First-principles data

## In6Bi3Pt (Cm, #8)
DFT-PBEsol results
remark: doubtful: the cell and its end members may not have kept one structure
energy of mixing from In3Bi2 and In3Pt2 in the P-3m1 structure: 16.72 meV/atom